Computed values

* splitting of surface-bound SiHN(C(CH3)(NCH3))(CH3) into surface-bound SiN(C(CH3)(NCH3))(CH3) and one hydrogen adatom on the (10-15) face of ruthenium: RPBE//rev-vdW-DF2 (remark: not checked against measurements) ΔE_rxn (species adsorbed separately) -1.18 eV
* bare Co(0001), reaction Ru(EtCp)2 → Ru(EtCp)* + EtCp* (Ru(EtCp)2 = bis(ethylcyclopentadienyl)ruthenium) at a full inhibitor layer of aniline (bound by aniline → C6H6N* + ½ H2; 2.0 per nm²), 1.47 nm² cell: r2SCAN+rVV10 (remark: not checked against measurements; the inhibitors move aside, over an unknown barrier) ΔEr for forming the adsorbed products from the non-interacting reactants -0.13 eV
* dissociation of adsorbed CFO into adsorbed CO and F on Ir(211): rev-vdW-DF2 (remark: not checked against measurements) ΔE_rxn (species adsorbed separately) -1.00 eV
* bond cleavage in CH3C(C)CH3* yielding CH3C(C)CH2* and H* on the Mo/N-terminated (001) facet of β-phase Mo2N: rev-vdW-DF2 (remark: not checked against measurements) ΔE_rxn (species adsorbed separately) -0.11 eV
* Hf(NH2)Cl2* fragmentation step giving HfCl2* + NH2* on a HfN(100) slab with an Hf/N mixed termination: RPBE//rev-vdW-DF2 (remark: this method puts whole depositions too far uphill; the program warned about an electronic state) ΔE_rxn (species adsorbed separately) 0.44 eV
* reaction Ru(CH3C(O)CC(CH3)O)(acac)* → Ru(acac)* + CH3C(O)CC(CH3)O* on Al-terminated RuAl(100), acac: acetylacetonate: optB88-vdW//rev-vdW-DF2 (remark: this method puts whole depositions too far uphill) ΔE_rxn (species adsorbed separately) 0.43 eV
* dissociation of adsorbed CH3CH2CH2CH2 into adsorbed CH3CH2CH2CH and H on the Al/Ir-terminated IrAl(110) surface: r2SCAN+rVV10//rev-vdW-DF2 (remark: not checked against measurements) ΔE_rxn (species adsorbed separately) -0.09 eV
* reaction W((CH3)3CN)2* + O* → W(CH3C(CH2)(CH3)N)((CH3)3CN)* + OH* on W(110): rev-vdW-DF2 (remark: this method puts whole depositions too far uphill; a ligand is bound by another atom than usual) ΔE_rxn (species adsorbed separately) 0.53 eV
* methylated amorphous SiO2 with 2.8 × 10¹⁴ Si-CH3/cm² and 1.4 × 10¹⁴ OH/cm² (SiOCH model), reaction O-H* + SiH(NMe2)3 → O-SiH(NMe2)2* + HNMe2 (SiH(NMe2)3 = tris(dimethylamino)silane), lateral cell area: 1.45 nm²: optB88-vdW//r2SCAN+rVV10 (remark: not checked against measurements; one patch of a glass that a learned potential made; the gaseous product is hardly bound there; the slab may have a lower form) ΔEr for forming the adsorbed products from the non-interacting reactants -0.82 eV
* dissociative step NiF → Ni + F with all species adsorbed on Ni/Si-terminated NiSi(111): RPBE//rev-vdW-DF2 (remark: this method puts whole depositions too far uphill; a bond is so stretched that an adsorbate may be little more than its pieces) ΔE_rxn (species adsorbed separately) -1.00 eV
* OH- and NH-terminated β-Si3N4(0001) (6.0 OH/nm², 6.0 NH/nm²), reaction Ru(tmm)(CO)3 → Ru(tmm)(CO)2* + CO (Ru(tmm)(CO)3 = tricarbonyl(trimethylenemethane)ruthenium) at a full inhibitor layer of (dimethylamino)trimethylsilane (bound by SiMe3(NMe2) + H* → SiC3H9* + C2H7N; 2.0 per nm²), less one molecule per cell,, lateral cell area: 1.50 nm²: r2SCAN+rVV10 (remark: not checked against measurements; the slab has a lower form) ΔEr for forming the adsorbed products from the non-interacting reactants 0.60 eV, E(separated products) − E(separated reactants) 0.77 eV
* elementary step CH3CCH* → CH2CCH* + H* on Si-terminated MoSi2(10-11) (hexagonal phase): rev-vdW-DF2 (remark: not checked against measurements) ΔE_rxn (species adsorbed separately) -0.06 eV
* the reaction CH2NCH* → CH2NC* + H* on Cu(111): optB88-vdW//rev-vdW-DF2 (remark: not checked against measurements) ΔE_rxn (species adsorbed separately) 0.10 eV
* amorphous Al2O3 with 7.2 OH per nm², reaction [C2H3O2]* + Mo(PhEt)2 → [C2H3O2]Mo(PhEt)* + PhEt (Mo(PhEt)2 = bis(ethylbenzene)molybdenum) at a full inhibitor layer of acetic acid (bound by AcOH + OH* → C2H3O2* + H2O; 5.4 per nm²), less one molecule per cell,, 1.11 nm² cell: optB88-vdW//r2SCAN+rVV10 (remark: not checked against measurements; one patch of a glass that a learned potential made; the reference layer relaxed to a lower form; the slab has a lower form) E(separated products) − E(separated reactants) 0.90 eV
* wurtzite-structure (B4) CoO(0001) with 5.7 bridging OH per nm², standing in for the native oxide of cobalt, reaction MoCl5 → MoCl4* + Cl*, lateral cell area: 1.40 nm²: HSE06-D3(BJ)//r2SCAN+rVV10 (remark: not checked against measurements; its electronic state is in doubt; other bonds change too) energy change from isolated reactants to adsorbed products, surface annealed -3.93 eV
* C2H6(ads) → 2 CH3(ads) on CoSi2(111) with Si termination: rev-vdW-DF2 (remark: not checked against measurements) ΔE_rxn (species adsorbed separately) -0.29 eV
* amorphous Ta2O5 with 4.7 OH/nm², reaction [C2H3O2]H* + HfCl4 → [C2H3O2]HfCl3* + HCl at a full inhibitor layer of acetic acid (bound by AcOH + OH* → C2H3O2* + H2O; 3.9 per nm²), lateral cell area: 1.27 nm²: ωB97M-V//r2SCAN+rVV10 (remark: not checked against measurements; one patch of a glass that a learned potential made; the slab has a lower form) ΔEr for forming the adsorbed products from the non-interacting reactants -0.88 eV, E(separated products) − E(separated reactants) -0.64 eV
* SrTiO3(001) (tetragonal phase, TiO2 termination, no adsorbates), etch step HBr(g) → Br (on 1 Ti) + H (on 1 O) (HBr splitting its H-Br bond, starting over Ti and O), lateral cell area of 1.21 nm²: rev-vdW-DF2//r2SCAN+rVV10 (remark: not checked against measurements) reaction energy from the separated reactants to the product -1.69 eV
* bare Si(100), with buckled dimers (p(2×2)), etch step (*Si)2(*SiF)SiF → (*Si)2SiF2 + *Si (F moving from its neighbour; once the site has reacted with 1 F2), 1.18 nm² cell: HSE06-D3(BJ)//r2SCAN+rVV10 (remark: not checked against measurements) reaction energy 1.51 eV
* amorphous HfO2 with 6.7 OH/nm², reaction [C4H9O3P]H* + MoCl5 → [C4H9O3P]MoCl4* + HCl at a full inhibitor layer of butylphosphonic acid (bound by BuPO3H2 + OH* → PC4H10O3* + H2O; 3.3 per nm²), less one molecule per cell,, lateral cell area: 1.19 nm²: HSE06-D3(BJ)//r2SCAN+rVV10 (remark: not checked against measurements; one patch of a glass that a learned potential made) E(separated products) − E(separated reactants) -0.42 eV
* dissociation of adsorbed CH2C into adsorbed CHC and H on the Al/Co-terminated CoAl(110) surface: rev-vdW-DF2 (remark: not checked against measurements) ΔE_rxn (species adsorbed separately) -0.02 eV
* biaxially strained Cl-covered Si(001)-(2×1), ε = +3.0%, reaction C (second layer) + Si (top layer) → C (top layer) + Si (second layer) (direct exchange between the top two layers; the two bonded atoms swap places directly, with no adatom or vacancy to help), 2.51 nm² slab cell: RPBE//r2SCAN+rVV10 (remark: not checked against measurements) reaction energy (negative = exothermic) 1.07 eV
* the reaction Al(CH3)ClF* → AlClF* + CH3* on Al/Rh-terminated RhAl(110): RPBE//rev-vdW-DF2 (remark: this method puts whole depositions too far uphill) ΔE_rxn (species adsorbed separately) 0.14 eV
* unpassivated TiC(100) surface, etch step Cl2(g) → 2 Cl (each on 1 Ti) (Cl2 breaking its Cl-Cl bond), lateral cell area of 1.21 nm²: RPBE//r2SCAN+rVV10 (remark: not checked against measurements) reaction energy from the separated reactants to the product -1.80 eV